{"formula": "monoclinic HfO2", "sg": "P21/c", "case": "Y on Hf's site next to Zr on Hf's site, charge 0, spin 1/2, about C1 symmetry, nucleus: Hf with 7 O at 2.04 to 2.21 Å, 2.14 Å from the atom with the most spin", "xc": "HSE06", "remark": "the isotropic part lacks core polarization", "¹⁷⁷Hf principal hyperfine coupling constant (smallest in magnitude) [MHz]": -16.7, "¹⁷⁷Hf principal hyperfine coupling constant (middle by magnitude) [MHz]": -17.7, "¹⁷⁷Hf HFC principal value A_ii (greatest in magnitude) [MHz]": -19.5}